Computed values

gaseous SbMe, name: methylantimony by binary-encounter-Bethe (BEB) theory on Hartree-Fock orbitals with an ωB97M-V threshold (remark: not checked against measurements) → maximum total electron-impact ionization cross section 8.45 Å², electron ionization (EI) cross-section peak energy 54 eV
gaseous Si(NMe2)(OH), name: (dimethylamido)(hydroxo)silicon by binary-encounter-Bethe (BEB) theory on Hartree-Fock orbitals with an ωB97M-V threshold (remark: not checked against measurements) → maximum total electron-impact ionization cross section 12.4 Å², electron ionization (EI) cross-section peak energy 75 eV
gaseous RhCp(CO)(OH2), name: aqua(carbonyl)(cyclopentadienyl)rhodium by binary-encounter-Bethe (BEB) theory on Hartree-Fock orbitals with an ωB97M-V threshold (remark: not checked against measurements; Hartree-Fock's electronic state may differ from DFT's) → maximum total electron-impact ionization cross section 21.8 Å², electron ionization (EI) cross-section peak energy 80 eV
gaseous GaMe(SH), name: methyl(sulfanyl)gallium by binary-encounter-Bethe (BEB) theory on Hartree-Fock orbitals with an ωB97M-V threshold (remark: not checked against measurements) → maximum total electron-impact ionization cross section 10.3 Å², electron ionization (EI) cross-section peak energy 65 eV
gaseous Ru(allyl)Cl(CO)3, name: (allyl)tricarbonylchlororuthenium by binary-encounter-Bethe (BEB) theory on Hartree-Fock orbitals with an ωB97M-V threshold (remark: not checked against measurements; Hartree-Fock's electronic state may differ from DFT's) → maximum total electron-impact ionization cross section 22.1 Å², electron ionization (EI) cross-section peak energy 84 eV
gaseous TiS, name: titanium monosulfide by binary-encounter-Bethe (BEB) theory on Hartree-Fock orbitals with an ωB97M-V threshold (remark: not checked against measurements; Hartree-Fock's electronic state may differ from DFT's) → maximum total electron-impact ionization cross section 9.40 Å², electron ionization (EI) cross-section peak energy 50 eV
gaseous MoOClI, name: chloroiodooxomolybdenum by binary-encounter-Bethe (BEB) theory on Hartree-Fock orbitals with an ωB97M-V threshold (remark: not checked against measurements; its ionization threshold is unsure; Hartree-Fock's electronic state may differ from DFT's) → maximum total electron-impact ionization cross section 12.9 Å², electron ionization (EI) cross-section peak energy 70 eV
gaseous MoBr5, name: molybdenum pentabromide by binary-encounter-Bethe (BEB) theory on Hartree-Fock orbitals with an ωB97M-V threshold (remark: not checked against measurements; its ionization threshold is unsure; Hartree-Fock's electronic state may differ from DFT's) → maximum total electron-impact ionization cross section 22.7 Å², electron ionization (EI) cross-section peak energy 65 eV
gaseous TiF, name: titanium monofluoride by binary-encounter-Bethe (BEB) theory on Hartree-Fock orbitals with an ωB97M-V threshold (remark: not checked against measurements; Hartree-Fock's electronic state may differ from DFT's) → maximum total electron-impact ionization cross section 5.04 Å², electron ionization (EI) cross-section peak energy 75 eV
gaseous SiMe3(acac), name: (acetylacetonato)trimethylsilane by binary-encounter-Bethe (BEB) theory on Hartree-Fock orbitals with an ωB97M-V threshold (remark: not checked against measurements) → maximum total electron-impact ionization cross section 24.7 Å², electron ionization (EI) cross-section peak energy 80 eV
gaseous ZrHCl, name: chlorohydridozirconium by binary-encounter-Bethe (BEB) theory on Hartree-Fock orbitals with an ωB97M-V threshold (remark: not checked against measurements; Hartree-Fock's electronic state may differ from DFT's) → maximum total electron-impact ionization cross section 9.06 Å², electron ionization (EI) cross-section peak energy 60 eV
gaseous WCl2Br3, name: tribromodichlorotungsten by binary-encounter-Bethe (BEB) theory on Hartree-Fock orbitals with an ωB97M-V threshold (remark: not checked against measurements; its ionization threshold is unsure; Hartree-Fock's electronic state may differ from DFT's) → maximum total electron-impact ionization cross section 21.4 Å², electron ionization (EI) cross-section peak energy 67 eV
gaseous SbF3, name: antimony trifluoride by binary-encounter-Bethe (BEB) theory on Hartree-Fock orbitals with an ωB97M-V threshold (remark: not checked against measurements) → maximum total electron-impact ionization cross section 5.97 Å², electron ionization (EI) cross-section peak energy 106 eV
gaseous Ta(NEt2), name: (diethylamido)tantalum by binary-encounter-Bethe (BEB) theory on Hartree-Fock orbitals with an ωB97M-V threshold (remark: not checked against measurements; its ionization threshold is unsure; Hartree-Fock's electronic state may differ from DFT's) → maximum total electron-impact ionization cross section 19.1 Å², electron ionization (EI) cross-section peak energy 68 eV
gaseous Cu(vtms), name: (vinyltrimethylsilane)copper by binary-encounter-Bethe (BEB) theory on Hartree-Fock orbitals with an ωB97M-V threshold (remark: not checked against measurements; Hartree-Fock's electronic state may differ from DFT's) → maximum total electron-impact ionization cross section 18.8 Å², electron ionization (EI) cross-section peak energy 78 eV
gaseous Zr(NH2)(NMe2)2, name: amidobis(dimethylamido)zirconium by binary-encounter-Bethe (BEB) theory on Hartree-Fock orbitals with an ωB97M-V threshold (remark: not checked against measurements; Hartree-Fock's electronic state may differ from DFT's) → maximum total electron-impact ionization cross section 23.3 Å², electron ionization (EI) cross-section peak energy 74 eV